First-principles data

2H-GaS, Mn_Ga, substitution level 1/16 | hybrid DFT (HSE06) | calculated largest energy gap near the Fermi level 1.250 eV | calculated energy gap between occupied and unoccupied states 0.600 eV | total spin moment m_s of the cell 4 Bohr magnetons | highest spin moment of any atom 4.116 Bohr magnetons [measured: undoped GaS (P63/mmc): band gap 2.5 eV]